compound  symmetry  method  result
delafossite AgCrO2  R-3m  r2SCAN+U+rVV10  heat of formation -1.65 eV/atom
lithium oxychloride (Li3OCl)  #221  r2SCAN+rVV10  ρ_calc 2.13 g/cm3; E_hull (compound itself excluded from the hull) 24 meV per atom; cohesive energy E_c 3.83 eV/atom